DFT results

Task: estimate the PBEsol result for a single In adatom at an A step (with a square microfacet) of Rh(111).
Answer: shortest distance to an Rh atom at the bottom of the step 2.72 Å, Bader atomic charge at the step foot 0.50 e and Hirshfeld spin moment, absolute value, at the step's foot 0.00 μ_B